DFT results

A neutral Te vacancy (site 6 of 6) in CdHg3Zn2Te6 (P3m1) (36-atom cell) was studied in DFT (PBEsol) (remark: doubtful), where its largest displacement magnitude among host-lattice atoms equals 3.407 Å.
TaCu3Se2S2 (Cmm2, no. 35) was studied in rSCAN (remark: doubtful: it includes the strain energy of another functional's geometry), where its ΔE_mix vs. P-43m Cu3TaS4 and P-43m Cu3TaSe4 equals -3.367 meV per atom.
Experiment gives Al0.40Ga0.60As (alloy, F-43m) a band gap of 1.92 eV (film, 296 K, band-edge photoluminescence peak energy, composition by AES). Ga3Al2As5 (R3m) was studied in r2SCAN meta-GGA, where its calculated largest Eg near the Fermi energy equals 1.048 eV and its calculated HOMO-LUMO gap equals 1.048 eV.
the (101) InRbTe2 surface (I4/mcm, no. 140) (11.3 Å film) was studied in r2SCAN meta-GGA, where its average distance from each atom to its closest neighbor equals 2.989 Å, its extent of the slab's atomic coordinates along the surface normal equals 9.896 Å and its smallest interatomic separation equals 2.633 Å.
Within DFT (PBE), the (10-10) CuBa surface (P63/mmc, no. 194) (11.6 Å film) is found to have an average distance from each atom to its closest neighbor of 2.857 Å, an extent of the slab's atomic coordinates along the surface normal of 10.18 Å and a smallest interatomic separation of 2.454 Å.
As measured, bulk GeBiSbTe4 (trigonal, R-3m) has a band gap of 0.2 eV. Within DFT (PBE), a 2D form of GeBiSbTe4 (R3m, no. 160) (1 layer) is found to have a calculated minimum direct energy gap of 0.582 eV.
A (100) film of Fe2Co4Ni (about 10 Å thick (on the ordered crystal's own axes)) was studied in r2SCAN meta-GGA, where its vacuum work function equals 4.60 eV.
the (100) Ni2GeSi surface (P21, no. 4) (9.3 Å film) was studied in r2SCAN+rVV10, where its vacuum work function equals 4.75 eV.